Simulation summary

crystal  space group  system  method  remark  result
a-Si$_{3}$N$_{4}$ with NH$_{2}$ and NH surface densities of 4.3 and 4.3 nm⁻²  -  band of the symmetric N-H stretch of NH2 bonded to Si (2 modes per cell) at the reacting site before the step N-H* + Hf(NMe2)4 → N-Hf(NMe2)3* + HNMe2, lateral cell size 1.2 nm²  r2SCAN+rVV10  such values missed their lab check in r2SCAN+rVV10; one small patch, and a learned potential made the glass  lowest harmonic frequency in the band 3480 cm-1; highest harmonic normal-mode frequency within the band 3501 cm-1
bond-breaking step MoO$_{2}$Br$_{2}$* → MoOBr$_{2}$* + O* on bromine-precovered molybdenum (321), 6.3 Br nm⁻²  -  simulation cell of 1.11 nm² in the surface plane  rev-vdW-DF2  this method missed its lab check on clean surfaces' barriers; the layer rearranges into a higher form than its reference, and a lower one may exist  barrier height from the adsorbed reactant to the transition state 0.48 eV; transition-state energy referenced to the vapour-phase reactant -3.09 eV; transition-state energy relative to that on the clean surface, both referenced to the gas phase 3.16 eV
bilayer of H-WSeTe (Te-W-Se from the bottom) on H-WSeTe (Se-W-Te from the bottom) sliding from AbA BcB to AbA CaC stacking  -  site letters run upward through the stack, cations lowercase and anions uppercase  LDA  not checked against measurements  fixed lattice constant (a = a$_{monolayer}$) 3.363 Å; change in the electrostatic potential step (top vacuum minus bottom vacuum) 71.7 mV; reversible 2D polarisation P$_{⊥}$ (half the absolute change in perpendicular dipole moment per unit area) 0.317 pC/m; energy barrier for interlayer sliding 18.86 meV per unit cell; area-normalized sliding barrier 1.926 meV Å⁻²; peak shear stress between the layers 508 MPa
cubic diamond (C)  -  (Be$_{\mathrm{C}}$–C$_{\mathrm{i}}$) defect complex, charge -1, spin 1/2, about C1 symmetry, nucleus: C with 4 C at 1.45 to 1.58 Å, 2.15 Å from the atom with the most spin  HSE06  this charge is never the stable one  carbon-13 contact hyperfine coupling 75.6 MHz; dipolar part of the ¹³C hyperfine interaction, (A∥ − A$_{iso}$)/2 5.47 MHz; Voronoi spin population of the atom 0.044 electrons; s-orbital spin population in the atom's PAW sphere 0.010 electrons; l = 1 component of the spin population in the atom's PAW sphere 0.025 electrons
H* on Sc-terminated ScSi(010)  -  axes c < a < b, the most weakly bound atom of an adsorbed layer of 10.3 H atoms/nm² (6 per cell), with the others left on the surface, most stable site  rev-vdW-DF2  -  vertical offset of H above the highest atoms of the clean substrate 0.64 Å; distance from the hydrogen atom to its nearest silicon neighbor 1.73 Å; distance from the hydrogen atom to its nearest scandium neighbor 2.10 Å; distance d_H–H to the nearest neighbouring H of the overlayer 2.42 Å; Bader charge on H -0.61 e
amorphous phase of In-Ga-Zn-O with 2:1:1 cation stoichiometry  -  metal atom (of those within 4 Å) whose 1s level changes most at an O vacancy (charge +2)  LAK ΔSCF on r2SCAN geometries  not checked against measurements; a learned potential made the glass; some sites include a lasting rearrangement of the glass  1σ scatter in ΔE$_{B}$(In 3d) over 17 sites where the atom is In 0.38 eV
wurtzite AlN  P63mc  O on N's site next to Zr on Al's site, charge -1, spin 1/2, about Cs symmetry, nucleus: Zr with 1 O at 2.11 Å and 4 N at 2.11 to 2.80 Å, part of the defect and with the most spin  DD-PBE0 on HSE06 geometries  hardly checked against measurements for such a metal; much of the isotropic part may be the PAW potential's error; the isotropic part is numerically unsure by about 3 MHz; the orbital term is left out, and may be large; the isotropic part lacks core polarization  isotropic ⁹¹Zr HFCC 39.9 MHz
the reaction H2O* + O* → 2 OH* on Si-terminated Mo3Si(110) precovered with 11.8 O per nm²  -  1.35 nm² cell  harmonic transition-state theory on r2SCAN+rVV10//rev-vdW-DF2  the same calculation in rev-vdW-DF2 missed its lab check on clean surfaces' barriers; the surface itself rearranges; the layer has a lower arrangement that the search missed; the layer rearranges into a higher form than its reference, and a lower one may exist  log10(k$_{rev}$/s⁻¹) at 300 °C, per site at unit coverages 3.9
bimolecular gas-phase exchange SiHI$_{2}$CH$_{2}$CH$_{3}$ + Zn(C$_{2}$H$_{5}$)$_{2}$ → SiI$_{2}$(CH$_{2}$CH$_{3}$)$_{2}$ + ZnH(C$_{2}$H$_{5}$)  -  -  r2SCAN-D4//ωB97X-D3(BJ)  not checked against measurements  H(products) − H(reactants) at 298 K -40.7 kJ/mol
fluorinated (-111) facet of m-HfO$_{2}$ carrying 18.3 F per square nanometre  -  ligand transfer F* + Al(CH3)3 → CH3* + AlF(CH3)2, which hands CH3 to a top Hf atom (originally bonded to 5 F and 3 O; already with 2 CH3 in place of as many F), lateral cell area of 1.31 nm²  ωB97M-V//r2SCAN+rVV10  not checked against measurements; the starting surface has a lower form; the surface is metastable, as it has a lower form  pre-reaction adsorption energy, negative for a bound state -0.85 eV
rutile TiO$_{2}$  P4$_{2}$/mnm  Tc$_{\mathrm{Ti}}$, charge -1, spin 1, about D2h symmetry, nucleus: O with 2 Ti at 1.94 to 1.95 Å and 1 Tc at 2.00 Å, 2.0 Å from the atom with the most spin, mean of 2 alike  r2SCAN on HSE06 geometries  -  ¹⁷O nuclear quadrupole coupling e²Qq/h -2.29 MHz; Voronoi spin population of the atom 0.069 electrons
α-cristobalite SiO$_{2}$(101) surface with 4.9 single silanol groups per nm²  -  band of the O-H stretch of OH bonded to Hf and Si (one mode per cell) at the reacting site after the step O-H* + Hf(OEt)4 → O-Hf(OEt)3* + EtOH, lateral cell size 1.6 nm²  r2SCAN+rVV10  such values missed their lab check in r2SCAN+rVV10; the product may have lower forms  harmonic frequency ω 3681 cm-1; band position with Morse anharmonic correction 3486 cm-1; harmonic vibrational frequency upon H-to-D isotopic substitution 2680 cm-1
CoSi  P2$_{1}$3  N atoms randomly occupying interstitial sites, c = 6.2/100 per lattice site, FM starting guess  PBEsol  -  smallest nearest-neighbour separation between nitrogen atoms 2.74 Å; smallest separation between any nitrogen atom and its nearest cobalt neighbour 1.81 Å; smallest separation between any nitrogen atom and its nearest silicon neighbour 1.70 Å; smallest nearest-neighbour separation between cobalt atoms 2.45 Å; smallest separation between any cobalt atom and its nearest silicon neighbour 2.13 Å; smallest nearest-neighbour separation between silicon atoms 2.43 Å
α-Al2O3  R-3c  C on Al's site, net spin 0 μB at charge +1 and 1 μB at charge 0  HSE06 + one-dimensional multiphonon theory  such values missed their lab check badly, and real capture can be far faster  direct MPE hole capture cross section at 300 K (initial charge 0) 4.1e-21 cm²; direct MPE hole capture cross section at 150 K (initial charge 0) 3.2e-21 cm²; direct MPE hole capture cross section at 450 K (initial charge 0) 1.2e-20 cm²; hole capture coefficient C$_{p}$ at 300 K by direct multiphonon capture, initial charge state 0 3.3e-14 cm³/s; thermal activation energy of σ$_{p}$ near 300 K, hole capture by the defect in charge state 0 0.04 eV
*CH$_{3}$N(CH$_{3}$)CH$_{2}$C(CH$_{3}$)O → *CH$_{3}$CCH$_{2}$N(CH$_{3}$)CH$_{3}$ + *O on Ni$_{2}$Al$_{3}$(10-11) (Al-terminated)  -  -  harmonic transition-state theory on optB88-vdW//rev-vdW-DF2  the same calculation in rev-vdW-DF2 missed its lab check on barriers; the barrier may be far too high, as the path may not begin at the reactant's lowest pose  lg(k$_{fwd}$/s⁻¹) at 200 °C 4.1; lg(k$_{fwd}$/s⁻¹) at 300 °C 5.8; lg(k$_{fwd}$/s⁻¹) at 400 °C 6.9; log10(k$_{rev}$/s⁻¹) at 300 °C, per site at unit coverages -7.5; log10 of the reaction probability per gas-surface collision at 300 °C 0.0
Ru(EtCp)2 adsorbed on a free monolayer of WS2  -  molecular adsorbate, areal density 0.72 nm⁻²  r2SCAN+rVV10  -  deformation energy of the substrate 0.00 eV; molecular deformation energy on adsorption 0.04 eV; interaction energy of adsorbate and substrate frozen in their adsorbed geometries -0.70 eV; nonlocal dispersion component of E$_{ads}$ -0.59 eV
reaction N2H4* → 2 NH2* on Ru(0001) precovered with 2.0 tmm per nm²  -  1.02 nm² cell, tmm: trimethylenemethane  r2SCAN+rVV10//rev-vdW-DF2  not checked against measurements  reaction energy with each species adsorbed separately -1.96 eV
amorphous Ga-Zn oxide (Ga:Zn = 5:1)  -  O atom (bonded to 3 Ga; 3.70 Å from the defect) at interstitial H (charge +1; as a hydroxyl; nearest metals Ga at 2.3 Å, Ga at 2.5 Å, Zn at 2.6 Å, Ga at 2.6 Å and Zn at 3.1 Å)  r2SCAN  such values missed their lab check; a learned potential made the glass  ¹⁷O quadrupole coupling C_Q (eQV_zz/h) 5.71 MHz; η$_{Q}$ 0.27
wurtzite GaN  -  (In$_{\mathrm{Ga}}$–Si$_{\mathrm{Ga}}$) defect complex, charge +1, C1 symmetry, local vibrational mode: the 6th highest of 7, in a phonon gap  r2SCAN  its lab check passed, but had no case like this  Δω$_{harm}$ (²⁸Si→³⁰Si at defect Si) -5.8 cm-1
C-type Y$_{2}$O$_{3}$  -  (N$_{\mathrm{O}}$–H$_{\mathrm{i}}$) defect complex, charge +1, spin 1/2, about C1 symmetry, nucleus: Y with 5 O at 2.19 to 2.34 Å, 1 N at 2.40 Å and 1 H at 2.66 Å, 2.4 Å from the atom with the most spin  PBEsol on HSE06 geometries  this charge is never the stable one; the isotropic part lacks core polarization  ⁸⁹Y Fermi contact coupling a$_{iso}$ 5.26 MHz; anisotropic ⁸⁹Y hyperfine parameter b (A∥ = a + 2b) -0.75 MHz
WO$_{3}$  P2$_{1}$/c  As$_{\mathrm{O}}$, site 4e (2 × W, mean bond length 1.91 Å)  r2SCAN with HSE06 band edges  a lower state may be missing; an unsure finite-size correction; the host's gap is unsure; this method missed its lab check  transition level ε(5+/7+) measured from the VBM 1.74 eV; transition level ε(5+/7+) measured down from the CBM 1.37 eV
the reaction Si2H6* → SiH3SiH2* + H* on Si-terminated CoSi2(111) precovered with 5.4 Co per nm²  -  1.12 nm² cell  harmonic transition-state theory on rev-vdW-DF2  this method missed its lab check on clean surfaces' barriers; no saddle was found on the path; may be too fast, as any rise to the separated fragments isn't counted; a reactant or product has no intact minimum  log10(k$_{rev}$/s⁻¹) at 300 °C, per site at unit coverages 8.0
amorphous Pd$_{80}$Si$_{20}$ with one added Si atom  -  starting positions at the largest voids, after relaxation, mean over sites  r2SCAN  not checked against measurements; a learned potential made the glass; some hops end in hardly any well  insertion energy at the transition state of the easiest hop, with respect to bulk Si -0.53 eV
ordered Mg$_{0.75}$Cd$_{0.25}$Te  P-43m  Pt$_{\mathrm{Mg}}$, ordered phase of the alloy  r2SCAN+rVV10 with HSE06 band edges  such peaks were too low in GaN  free-to-bound emission peak (radiative hole capture, initial q = -1) 1.39 eV